Calculated properties

Crystal  System  Method  Remark  ΔE_rxn [eV]
a Si dangling bond (backed by three O) near the interface of SiO2 on Si(001) (model 2)  2.6 Å into the amorphous SiO2 from interface 1, total charge 0, reaction: among the atoms of Si• + HCl, a step that breaks H-Cl and Si-H and forms Si-H and Si-Cl  DFT (r2SCAN)  one path at one site in one model; not checked against measurements  0.51